First-principles data

Li2MnSiO4(CO3) (P21/m, monoclinic) by hybrid DFT (HSE06) -> theoretical bandgap 3.55 eV